Simulation summary

[SevenNet-0 (machine-learned potential)] TiSn₃S₇Te (space group R3m, No. 160): ΔHf = -0.6 eV atom⁻¹